Te (Pm-3m) by PBE+D3(BJ) (remark: doubtful) => structural energy difference relative to the P3121 form 22.14 meV per atom
trigonal selenium (P3221, no. 154) by LAK (remark: doubtful: it includes the strain energy of another functional's geometry) => structural energy difference relative to the P3121 form -0.16 meV per atom
rutile-type silicon dioxide by PBE+D3(BJ) => structural energy difference relative to the P3121 form 34.65 meV per atom
beryllium fluoride (Fm-3m, no. 225) by r²SCAN => structural energy difference relative to the P3121 form 886.3 meV per atom
mercuric telluride (P63/mmc, no. 194) by PBE+D3 (remark: doubtful: it includes the strain energy of another functional's geometry) => structural energy difference relative to the P3121 form 165.8 meV per atom
GaPO4 (C2221) by PET-OMAD-S+D3(BJ) (machine-learned potential) => structural energy difference relative to the P3121 form 10.18 meV per atom
titania (P6222, no. 180) by GFN1-xTB (tight binding) => structural energy difference relative to the P3121 form 0.00 meV per atom